Calculated properties

## Mg2Sc3N4 in R-3m
r2SCAN results
density: 3.47 g/cm³
energy above competing phases: 60 meV/atom
cohesive energy: 5.50 eV/atom
states at Fermi level: 0.07 per eV per atom

## Pd7Ge in Fm-3m
r2SCAN results
density: 11.44 g/cm³
energy above competing phases: 48 meV/atom
cohesive energy: 4.26 eV/atom
states at Fermi level: 1.21 per eV per atom

## WSi12As6 in R-3, no. 148
r2SCAN results
density: 3.89 g/cm³
energy above competing phases: 397 meV/atom
cohesive energy: 4.00 eV/atom

## YOI (yttrium oxyiodide) in Pnma, no. 62
r2SCAN+rVV10 results
density: 5.47 g/cm³
energy above competing phases: 131 meV/atom
cohesive energy: 5.80 eV/atom

## Ba2LaAu2Zn in P4/mmm, no. 123
r2SCAN results
density: 7.91 g/cm³
energy above competing phases: 76 meV/atom
cohesive energy: 3.30 eV/atom
states at Fermi level: 0.84 per eV per atom

## BaZnO2 (barium zincate) in P3121, no. 152
r2SCAN results
density: 5.80 g/cm³
energy above competing phases: -11 meV/atom
cohesive energy: 4.56 eV/atom

## PbHfV2O8 in I-4, no. 82
r2SCAN+U results
density: 7.16 g/cm³
energy above competing phases: 87 meV/atom

## Nb5C4O2 in P-3m1, no. 164
r2SCAN results
density: 7.09 g/cm³
cohesive energy: 7.36 eV/atom
states at Fermi level: 0.386 per eV per atom

## 2H-niobium ditelluride in P63/mmc, no. 194
r2SCAN+rVV10 results
density: 7.02 g/cm³
energy above competing phases: -48 meV/atom
cohesive energy: 4.47 eV/atom
states at Fermi level: 0.47 per eV per atom
lab value: NbTe2 (hexagonal): density = 7.6 g/cm³ (298 K)

## Tl5SrTiVS8 in P21, no. 4
r2SCAN+rVV10 results
density: 5.66 g/cm³
energy above competing phases: 19 meV/atom
cohesive energy: 4.04 eV/atom

## Mn3Fe4Co8Zn in Pm-3m, no. 221
r2SCAN results
density: 8.34 g/cm³
energy above competing phases: 48 meV/atom
cohesive energy: 4.38 eV/atom
states at Fermi level: 0.72 per eV per atom

## TaW2B in Pmmn, no. 59
r2SCAN results
density: 17.11 g/cm³
energy above competing phases: 19 meV/atom
cohesive energy: 7.96 eV/atom
states at Fermi level: 0.25 per eV per atom

## NbW3C3 in Pm-3m
PBEsol results
density: 14.15 g/cm³
energy above competing phases: 210 meV/atom
states at Fermi level: 0.42 per eV per atom

## HfI2 in P63/mmc
r2SCAN+D4 results
density: 7.84 g/cm³
energy above competing phases: 108 meV/atom

## Ag3Au5S4 in R-3m, no. 166
r2SCAN results
density: 9.56 g/cm³
energy above competing phases: 3 meV/atom
cohesive energy: 3.26 eV/atom

## Mn3Ta2O8 in C2/c, no. 15
r2SCAN+U results
density: 7.01 g/cm³
energy above competing phases: 5 meV/atom